Simulation summary

## melt-quenched amorphous InGaZnO₄ (quench rate 3 K/ps), O atom (bonded to 2 Ga and 1 Zn; 3.51 Å from the defect) at interstitial H (charge -1; as a hydroxyl; nearest metals Ga at 2.4 Å, Zn at 2.5 Å, Ga at 2.5 Å, Zn at 2.7 Å and Zn at 2.8 Å)
r²SCAN results
remark: not checked against measurements; a learned potential made the glass; it may ionize in a larger cell; metals trap two of the electrons, and in HSE06 such forms are almost never as stable as charge +1; includes a lasting rearrangement of the glass; without the cell's charged background, about 0.2 eV higher per unit of positive charge; with the core hole its sign may differ
initial-state oxygen 1s core-electron binding energy minus its mean value in the film without defects: -0.50 eV
ΔEB(O 1s, initial state) with respect to the same site in the defect-free cell: -0.11 eV

## amorphous In-Ga oxide (In:Ga = 2:1), O atom (bonded to 3 In and 1 Ga; 3.08 Å from the defect) at interstitial H (charge +1; as a hydroxyl; nearest metals Ga at 2.4 Å, In at 2.7 Å, Ga at 2.8 Å, Ga at 3.0 Å and In at 3.2 Å)
r²SCAN results
remark: not checked against measurements; a learned potential made the glass; without the cell's charged background, about 0.2 eV higher per unit of positive charge; with the core hole its sign may differ
initial-state oxygen 1s core-electron binding energy minus its mean value in the film without defects: 0.21 eV
ΔEB(O 1s, initial state) with respect to the same site in the defect-free cell: -0.05 eV

## amorphous 2:1:1 indium-gallium-zinc oxide, O atom (bonded to 1 In and 2 Zn; 3.96 Å from the defect) at an O vacancy (charge +2; the missing O was bonded to 2 In, 1 Ga and 1 Zn; nearest metals Zn at 2.2 Å, Ga at 2.4 Å, In at 2.4 Å, In at 2.6 Å and Zn at 3.5 Å)
r²SCAN results
remark: not checked against measurements; a learned potential made the glass; without the cell's charged background, about 0.2 eV higher per unit of positive charge; with the core hole its sign may differ
initial-state oxygen 1s core-electron binding energy minus its mean value in the film without defects: 0.12 eV
ΔEB(O 1s, initial state) with respect to the same site in the defect-free cell: 0.05 eV

## a-InGaO (In:Ga = 3:1), O atom (bonded to 3 In; to 4 In without the defect; 3.36 Å from the defect) at interstitial H (charge +1; as a hydroxyl; nearest metals In at 2.5 Å, In at 2.7 Å, In at 2.7 Å, Ga at 2.8 Å and Ga at 2.9 Å)
r²SCAN results
remark: not checked against measurements; a learned potential made the glass; includes a lasting rearrangement of the glass; without the cell's charged background, about 0.2 eV higher per unit of positive charge; with the core hole its sign may differ
initial-state oxygen 1s core-electron binding energy minus its mean value in the film without defects: 0.27 eV
ΔEB(O 1s, initial state) with respect to the same site in the defect-free cell: -0.25 eV

## Ga₂O₃ with an amorphous structure, O atom (bonded to 3 Ga; 3.83 Å from the defect) at an O vacancy holding one H (charge +1; as H on metal; the missing O was bonded to 3 Ga; nearest metals Ga at 1.7 Å, Ga at 2.0 Å, Ga at 2.0 Å, Ga at 2.9 Å and Ga at 3.1 Å)
r²SCAN results
remark: not checked against measurements; a learned potential made the glass; without the cell's charged background, about 0.2 eV higher per unit of positive charge; with the core hole its sign may differ
initial-state oxygen 1s core-electron binding energy minus its mean value in the film without defects: -0.45 eV
ΔEB(O 1s, initial state) with respect to the same site in the defect-free cell: -0.01 eV

## amorphous In-Ga oxide (In:Ga = 1:1), O atom (bonded to 1 In and 2 Ga; 3.57 Å from the defect) at interstitial H (charge +1; as a hydroxyl; nearest metals In at 2.7 Å, In at 2.7 Å, In at 2.9 Å, Ga at 2.9 Å and In at 3.0 Å)
r²SCAN results
remark: not checked against measurements; a learned potential made the glass; without the cell's charged background, about 0.2 eV higher per unit of positive charge; with the core hole its sign may differ
initial-state oxygen 1s core-electron binding energy minus its mean value in the film without defects: -0.02 eV
ΔEB(O 1s, initial state) with respect to the same site in the defect-free cell: 0.04 eV

## amorphous 10:1:1 indium-gallium-zinc oxide, O vacancy holding two H (charge +2)
r²SCAN results
remark: not checked against measurements; a learned potential made the glass; without the cell's charged background, about 0.2 eV higher per unit of positive charge; with the core hole its sign may differ
average over 4 defect sites of the mean initial-state O 1s core-level binding-energy shift of non-hydroxyl O atoms within 4 Å of the defect, relative to the same atoms without the defect: 0.17 eV
initial-state O 1s BE shift (avg. over non-OH O within 4 Å of the defect vs. same atoms without it, min. of 4 sites): 0.11 eV
ΔBE(O 1s) (initial state, with defect minus without for the same atoms, mean over non-OH O at r ≤ 4 Å from the defect, max over 4 sites): 0.21 eV

## a-InZnO (In:Zn = 5:1), O atom (bonded to 2 In and 1 Zn; 3.30 Å from the defect) at an O vacancy (charge +2; the missing O was bonded to 4 In and 1 Zn; nearest metals Zn at 2.2 Å, In at 2.5 Å, In at 2.6 Å, In at 2.7 Å and In at 2.8 Å)
r²SCAN results
remark: not checked against measurements; a learned potential made the glass; without the cell's charged background, about 0.2 eV higher per unit of positive charge; with the core hole its sign may differ
initial-state oxygen 1s core-electron binding energy minus its mean value in the film without defects: 0.14 eV
ΔEB(O 1s, initial state) with respect to the same site in the defect-free cell: 0.22 eV

## amorphous 1:2:1 indium-gallium-zinc oxide, O atom (bonded to 2 In, 1 Ga and 1 Zn; 3.81 Å from the defect) at an O vacancy (charge +2; the missing O was bonded to 2 In and 1 Ga; nearest metals In at 2.4 Å, Ga at 2.6 Å, Ga at 2.8 Å, In at 3.0 Å and Ga at 3.2 Å)
r²SCAN results
remark: not checked against measurements; a learned potential made the glass; without the cell's charged background, about 0.2 eV higher per unit of positive charge; with the core hole its sign may differ
initial-state oxygen 1s core-electron binding energy minus its mean value in the film without defects: -0.08 eV
ΔEB(O 1s, initial state) with respect to the same site in the defect-free cell: 0.18 eV

## amorphous 2:3:1 indium-gallium-zinc oxide, O atom (bonded to 1 In, 2 Ga and 1 Zn; 3.45 Å from the defect) at interstitial H (charge +1; as a hydroxyl; nearest metals Ga at 2.4 Å, Zn at 2.8 Å, In at 2.8 Å, In at 3.4 Å and In at 3.5 Å)
r²SCAN results
remark: not checked against measurements; a learned potential made the glass; without the cell's charged background, about 0.2 eV higher per unit of positive charge; with the core hole its sign may differ
initial-state oxygen 1s core-electron binding energy minus its mean value in the film without defects: 0.32 eV
ΔEB(O 1s, initial state) with respect to the same site in the defect-free cell: 0.18 eV

## amorphous 1:1:2 indium-gallium-zinc oxide, O atom (bonded to 1 In and 3 Zn; 3.83 Å from the defect) at an O vacancy (charge 0; the missing O was bonded to 2 In and 1 Ga; nearest metals In at 2.0 Å, In at 2.4 Å, Ga at 2.6 Å, Zn at 3.1 Å and In at 3.8 Å)
r²SCAN results
remark: not checked against measurements; a learned potential made the glass; with the core hole its sign may differ
initial-state oxygen 1s core-electron binding energy minus its mean value in the film without defects: 0.06 eV
ΔEB(O 1s, initial state) with respect to the same site in the defect-free cell: -0.29 eV

## amorphous 3:1:2 indium-gallium-zinc oxide, O atom (bonded to 2 In and 1 Zn; 2.85 Å from the defect) at an O vacancy (charge 0; the missing O was bonded to 1 In, 1 Ga and 2 Zn; nearest metals In at 1.4 Å, Zn at 1.8 Å, Zn at 2.6 Å, Ga at 3.0 Å and Ga at 3.6 Å)
r²SCAN results
remark: not checked against measurements; a learned potential made the glass; with the core hole its sign may differ
initial-state oxygen 1s core-electron binding energy minus its mean value in the film without defects: 0.18 eV
ΔEB(O 1s, initial state) with respect to the same site in the defect-free cell: 0.14 eV

## amorphous In-Zn oxide (In:Zn = 1:3), O atom (bonded to 2 In and 2 Zn; to 3 In and 2 Zn without the defect; 2.78 Å from the defect) at an O vacancy (charge +2; the missing O was bonded to 1 In and 3 Zn; nearest metals Zn at 2.0 Å, Zn at 2.3 Å, In at 2.6 Å, Zn at 2.7 Å and Zn at 3.3 Å)
r²SCAN results
remark: not checked against measurements; a learned potential made the glass; without the cell's charged background, about 0.2 eV higher per unit of positive charge; with the core hole its sign may differ
initial-state oxygen 1s core-electron binding energy minus its mean value in the film without defects: 0.12 eV
ΔEB(O 1s, initial state) with respect to the same site in the defect-free cell: -0.03 eV

## amorphous 5:1:6 indium-gallium-zinc oxide, O atom (bonded to 1 In and 3 Zn; 2.67 Å from the defect) at an O vacancy holding two H (charge +2; as one H on metal and a hydroxyl; the missing O was bonded to 1 In and 3 Zn; nearest metals Zn at 1.8 Å, In at 2.0 Å, Zn at 2.4 Å, Zn at 2.4 Å and In at 3.6 Å)
r²SCAN results
remark: not checked against measurements; a learned potential made the glass; includes a lasting rearrangement of the glass; without the cell's charged background, about 0.2 eV higher per unit of positive charge; with the core hole its sign may differ
initial-state oxygen 1s core-electron binding energy minus its mean value in the film without defects: -0.12 eV
ΔEB(O 1s, initial state) with respect to the same site in the defect-free cell: 0.56 eV

## amorphous In-Ga-Zn oxide (In:Ga:Zn = 2:2:1), O atom (bonded to 1 In and 2 Ga; 3.73 Å from the defect) at interstitial H (charge -1; as a hydroxyl; nearest metals In at 2.6 Å, Ga at 2.7 Å, In at 2.8 Å, In at 2.9 Å and In at 2.9 Å)
r²SCAN results
remark: not checked against measurements; a learned potential made the glass; the structure isn't a minimum in HSE06; metals trap two of the electrons, and in HSE06 such forms are almost never as stable as charge +1; includes a lasting rearrangement of the glass; without the cell's charged background, about 0.2 eV higher per unit of positive charge; with the core hole its sign may differ
initial-state oxygen 1s core-electron binding energy minus its mean value in the film without defects: 0.08 eV
ΔEB(O 1s, initial state) with respect to the same site in the defect-free cell: 0.02 eV

## a-GaZnO (Ga:Zn = 2:1), O atom (bonded to 3 Ga; 2.72 Å from the defect) at an O vacancy holding one H (charge +1; as H on metal; the missing O was bonded to 2 Ga and 2 Zn; nearest metals Ga at 1.8 Å, Zn at 2.1 Å, Ga at 2.4 Å, Zn at 2.6 Å and Ga at 3.4 Å)
r²SCAN results
remark: not checked against measurements; a learned potential made the glass; without the cell's charged background, about 0.2 eV higher per unit of positive charge; with the core hole its sign may differ
initial-state oxygen 1s core-electron binding energy minus its mean value in the film without defects: 0.44 eV
ΔEB(O 1s, initial state) with respect to the same site in the defect-free cell: 0.00 eV